r²SCAN+D3(BJ)-ATM gives Cl_{Te} (next to 3 Na, 1 Sr and 2 Th) in Na₂SrThTe₄ (sodium strontium thorium telluride) (P2/m) (1 out of 16) (remark: doubtful: it includes the strain energy of another functional's geometry) a substitution energy of -0.46 eV.

PET-OMat-S (machine-learned potential) gives Sc_{Ta} in Ta-Fe-Zn compound TaFe₄Zn (F4̄3m) (1 out of 4) a substitution energy of 0.00 eV.

MACE-MPA-0 (machine-learned potential) predicts that Sn_{Al} (site 2 of 4) in In₂Al₄As₅Sb (P3m1) (1 out of 16) has a substitution energy of 1.04 eV.

PET-OMat-S (machine-learned potential) predicts that Sn_{As} (site 2 of 2) in In₇P₃As₄ (R3) (1 out of 8) has a substitution energy of 1.28 eV.

r²SCAN+SOC gives Zn substituting for Au in Sc4Ir2Au (R-3m) (1 in 4) a substitution energy of 0.96 eV.

PET-OMat-S (machine-learned potential) predicts that Ir_{Ge} in Hf₃Ge₂ (hafnium germanide) (P4/mbm) (1 out of 12) has a substitution energy of 0.28 eV.

r²SCAN+rVV10 predicts that Pt_{Ir} in NaPbIrH₆ (sodium lead iridium hydride) (F4̄3m) (1 out of 4) has a substitution energy of 1.47 eV.

r²SCAN predicts that Pb_{Ge} in Ba₂GeSe₄ (P2₁/m) (1 out of 4) has a substitution energy of 1.11 eV.